DFT results

When the gas-phase dissociative ionization e⁻ + SiH2(SH) → SiH2 + SH⁺ + 2 e⁻ is calculated with CCSD(T)//ωB97X-D3(BJ) (remark: not checked against measurements), the E_th (thermochemical, 0 K) is 13.14 eV. When CH3Cl/θ-CuAl2(001) (Al-terminated) is calculated with rev-vdW-DF2, the zero-point energy change on adsorption (ΔZPE) is 0.02 eV, the q_ads (Bader) is -0.07 e, the adsorbate-induced work function change, one adsorbate per 1.46 nm² is -0.45 eV and the highest unscaled harmonic adsorbate frequency ω_max is 3092 1/cm. We ran r2SCAN+rVV10 on NEt3 adsorbed on hydroxylated monoclinic HfO2(-111), with 2.3 terminal OH and 2.3 bridging OH per nm² (molecular adsorption, coverage 0.76 nm⁻²) and found that its adsorbate net charge from Bader analysis is 0.06 e and its VL shift upon adsorption is -0.65 eV. We ran collision-limit rate theory on PBE0-D3(BJ)//ωB97X-D3(BJ) on the gas-phase protolysis Rh(Me-amd)(CO)2 + HI → RhI(CO)2 + HMe-amd (HMe-amd: N,N'-dimethylacetamidine, Me-amd: N,N'-dimethylacetamidinate) (remark: the same calculation in ωB97M-V missed its lab check on rates; no saddle was found, and the real rate may be far lower; the pair may be trapped as a complex) and found that its log10 of the upper-bound bimolecular rate constant in cm³/(molecule·s) at 100 °C (high-pressure limit) is -9.7, its log10 of the upper-bound bimolecular rate constant in cm³/(molecule·s) at 200 °C (high-pressure limit) is -9.6, its log10 of the upper-bound bimolecular rate constant in cm³/(molecule·s) at 300 °C (high-pressure limit) is -9.5 and its log10 of the upper-bound bimolecular rate constant in cm³/(molecule·s) at 400 °C (high-pressure limit) is -9.5. We ran HSE06 on r2SCAN geometries on an In atom (bonded to 6 O at 2.11 to 2.28 Å) in amorphous In-Ga oxide (In:Ga = 1:1) (defect-free, quenched sample 3) (remark: such values missed their lab check, which had only other elements; a learned potential made the glass) and found that its quadrupole coupling constant C_Q of ¹¹⁵In is 77 MHz. When a Zn atom (neighbours O at 1.85, 1.85 and 2.09 Å; H at 1.68 Å; nearest metal Ga at 3.10 Å; 1.68 Å from the defect) at interstitial H (charge 0; as H on metal; nearest metals Zn at 1.7 Å, Ga at 2.0 Å, Zn at 3.3 Å, Zn at 3.7 Å and In at 3.7 Å) in amorphous InGaZnO4 with a low mass density of 4.75 g cm⁻³ is calculated with DFT-r2SCAN (remark: a learned potential made the glass; the structure isn't a minimum in HSE06; the isotropic part lacks core polarization; this form is never the stable one in HSE06), the isotropic ⁶⁷Zn hyperfine coupling constant is -73.0 MHz, the smallest-magnitude principal value of the ⁶⁷Zn hyperfine tensor is -61.0 MHz, the principal ⁶⁷Zn HFCC (middle in magnitude) is -63.0 MHz and the ⁶⁷Zn hyperfine principal value (largest in magnitude) is -96.0 MHz. When the etch step (*Si)2(*SiH)SiF + HF(g) → (*Si)(*SiH)SiF2 + *SiH (HF breaking the Si-Si back bond; biaxially strained by -2%) on hydrogen-passivated Si(100)-2×1 surface with one hydrogen atom on each dimer atom (computational cell spanning 1.14 nm² in the surface plane) is calculated with transition-state theory on r2SCAN+rVV10 (remark: this method missed its lab check on barriers), the log base 10 of the number of barrier crossings per second per open site from the gas at 25 °C and 1 Torr is -15.8, the log base 10 of the number of barrier crossings per second per open site from the gas at 250 °C and 1 Torr is -7.7, the log base 10 of the number of barrier crossings per second per open site from the gas at 600 °C and 1 Torr is -3.3, the log10 of the rate constant in s⁻¹ for reaction from the adsorbed state at 25 °C is -11.9, the log10 of the rate constant in s⁻¹ for reaction from the adsorbed state at 250 °C is -1.4 and the log10 of the rate constant in s⁻¹ for reaction from the adsorbed state at 600 °C is 4.2. We ran B2GP-PLYP-D3(BJ)//ωB97X-D3(BJ) on the gas-phase dissociation IMe → C4H5N2 (SMILES C[N+]1=[C-][N]C=C1) + CH3 (parent molecule: 1,3-dimethylimidazol-2-ylidene) (remark: not checked against measurements) and found that its BDE at 0 K is 3.15 eV. We ran rev-vdW-DF2 on NH/Ru(10-11) (remark: this method missed its lab check) and found that its formation energy w.r.t. NH3(g) + H2(g) is -0.98 eV. When the reaction Cl(g) → Cl(surface) on initially bare NiAl(110), after adsorbing 1.1 Cl per nm² (0.92 nm² cell) is calculated with r2SCAN+rVV10 (remark: this method missed its lab check), the mean energy change of the reaction on going from zero to this coverage is -3.41 eV. We ran DFT (LDA) on vacancy-compensated Mn-doped Hf0.5Zr0.5O2 (monoclinic, P21/c) with 3.12% Mn on cation sites and 1.56% vacancies on O sites (unstressed, disorder represented by a single Zr16Hf15MnO63 quasirandom cell) (remark: not checked against measurements) and found that its one third of the trace of the optical dielectric tensor is 5.16. When [Sn(OH)4(H2O)2] in water (singlet state, distorted octahedral geometry) is calculated with B3LYP-D4/C-PCM with no outer waters, the maximum harmonic vibrational wavenumber is 3806 1/cm. We ran DFT-r2SCAN on an N dangling bond (backed by two Si) near the interface of Si3N4 on the polar faces of Al0.25Ga0.75N (5.2 Å into the amorphous Si3N4 from interface 1, the metal face, (0001), of Al0.25Ga0.75N against Si3N4, total charge 0, reaction: N• + H2 → N-H + H) (remark: one path at one site in one model; only H's modes are counted; not checked against measurements) and found that its zero-point vibrational energy (ZPVE) correction to the forward barrier height, with H is -0.102 eV, its zero-point energy contribution to the forward reaction barrier for deuterium is -0.072 eV, its ZPE correction to the reverse activation energy (H) is -0.084 eV, its zero-point contribution to the barrier of the back reaction with deuterium is -0.059 eV, its reaction ZPE change, products minus reactants, with ¹H is -0.019 eV and its zero-point vibrational energy (ZPVE) correction to the energy of reaction, deuterium case is -0.013 eV. When the gas-phase ion-pair formation e⁻ + ZnH(SiMe3) → ZnH⁻ + SiMe3⁺ + e⁻ is calculated with PBE0-D3(BJ)//ωB97X-D3(BJ) (remark: not checked against measurements), the E_th (thermochemical, 0 K) is 8.23 eV. We ran r2SCAN + Boltzmann transport with a constant relaxation time on LaMgCu2 [P63/mmc] (r2SCAN structure) (remark: this method missed its lab check on Hall coefficients for a constant mean free path; so anisotropic that a polycrystal's value can lie far from the mean) and found that its ordinary low-field Hall coefficient R_H for B ∥ a at 295 K (negative for electrons) is 2.05 ×10⁻¹⁰ m³/C, its normal Hall coefficient at 295 K in a weak magnetic field parallel to c (negative for n-type conduction) is 1.44 ×10⁻¹⁰ m³/C and its directional mean of the ordinary Hall coefficient for ω_cτ ≪ 1 at 295 K (R_H < 0 for electrons) is 1.85 ×10⁻¹⁰ m³/C. We ran LAK + Boltzmann transport with a constant relaxation time on Ba3Pb5 [Cmcm] (r2SCAN structure, axes b < a < c) (remark: the same calculation in r2SCAN missed its lab check on Hall coefficients for a constant mean free path) and found that its ordinary low-field Hall coefficient R_H for B ∥ a at 295 K (negative for electrons) is 8.05 ×10⁻¹⁰ m³/C, its ordinary low-field Hall coefficient R_H for B ∥ b at 295 K (negative for electrons) is 12.3 ×10⁻¹⁰ m³/C, its normal Hall coefficient at 295 K in a weak magnetic field parallel to c (negative for n-type conduction) is -2.75 ×10⁻¹⁰ m³/C and its directional mean of the ordinary Hall coefficient for ω_cτ ≪ 1 at 295 K (R_H < 0 for electrons) is 5.86 ×10⁻¹⁰ m³/C. We ran harmonic transition-state theory on rev-vdW-DF2 on the reaction SiF2CH3* → SiFCH3* + F* on Si-terminated NiSi2(111) (remark: this method missed its lab check on barriers) and found that its log10 k_fwd (s⁻¹) at 200 °C is 2.5, its log10 k_fwd (s⁻¹) at 300 °C is 4.2, its log10 k_fwd (s⁻¹) at 400 °C is 5.4 and its log₁₀(k_−1/s⁻¹), reverse step, per site with θ = 1 for each reacting adsorbate, T = 300 °C is 7.0. When the gas-phase dissociation SiHF2Br → SiF2Br + H is calculated with PBE0-D3(BJ)//ωB97X-D3(BJ) (remark: not checked against measurements), the BDE at 0 K is 3.84 eV. When MoCl5 adsorbed on a full inhibitor layer of octylphosphonic acid (bound by OctPO3H2 + NH2* → PC8H18O3* + NH3; 4.3 per nm²) on amorphous Si3N4 with 4.3×10¹⁴ cm⁻² NH2 and 4.3×10¹⁴ cm⁻² NH (1.16 nm² surface unit cell, gas-phase pressure of 10 Pa) is calculated with transition-state theory on HSE06-D3(BJ)//r2SCAN+rVV10 (remark: not checked against measurements; one patch of a glass that a learned potential made; the slab has a lower form; with estimated vibrations), the log₁₀ of the equilibrium fractional surface coverage of the undissociated molecule at 400 °C, reactions excluded is -9.1. When rs-GaN with 2.08 cation% Li and 4.17 cation% Zr (unstressed, disorder represented by a single Ga45Zr2LiN48 quasirandom cell) is calculated with r2SCAN+rVV10, the effective CN of Ga is 5.9, the average bond distance of Ga to its bonded neighbors is 2.108 Å, the effective CN of Li is 6.0, the average bond distance of Li to its bonded neighbors is 2.220 Å, the effective CN of Zr is 5.9 and the average bond distance of Zr to its bonded neighbors is 2.173 Å. We ran B2GP-PLYP-D3(BJ)//ωB97X-D3(BJ) on the gas-phase dissociative ionization e⁻ + Ti(SiCl3)Cl3 → TiCl3⁺ + SiCl3 + 2 e⁻ (remark: not checked against measurements) and found that its E_th (thermochemical, 0 K) is 10.76 eV. When MoCl5 adsorbed on a full inhibitor layer of butanoic acid (bound by nPrCOOH → C4H7O* + O* + ½ H2; 4.0 per nm²) on bare W(110) (1.48 nm² cell) is calculated with transition-state theory on r2SCAN+rVV10 (remark: not checked against measurements; with estimated vibrations), the Arrhenius activation energy of molecular desorption at 400 °C is 1.78 eV, the log10 of the pre-exponential for desorption of the adsorbed molecule without reaction, in s⁻¹, at 400 °C is 18.7, the log10 of the rate constant for non-dissociative desorption in s⁻¹ at 250 °C is 1.5, the log10 of the rate constant for non-dissociative desorption in s⁻¹ at 400 °C is 5.3 and the log10 of the rate constant for non-dissociative desorption in s⁻¹ at 550 °C is 7.8. When (Sr, Ti)-codoped w-GaN with Sr on 8.33% and Ti on 8.33% of cation sites (fully relaxed, one Ga40Sr4Ti4N48 SQS, uniform switching through the layered hexagonal (P6_3/mmc) structure) is calculated with DFT (LDA) (remark: the same calculation in r2SCAN+rVV10 missed its lab check; real films switch at far lower fields), the homogeneous-switching coercive field from the path's steepest slope, forward is 36.0 MV/cm and the intrinsic coercive field from the maximum slope of the switching path, backward is 35.8 MV/cm. When an O atom (bonded to 1 In and 2 Ga; 3.29 Å from the defect) at interstitial H (charge -1; as H on metal; nearest metals In at 1.8 Å, In at 2.1 Å, Zn at 2.6 Å, Ga at 3.1 Å and In at 3.2 Å) in amorphous oxide with a metal composition of In:Ga:Zn = 3:1:2 is calculated with HSE06 on r2SCAN geometries (remark: such values missed their lab check; a learned potential made the glass; usually not the lowest form at this charge), the ¹⁷O quadrupolar coupling constant C_Q is 5.74 MHz.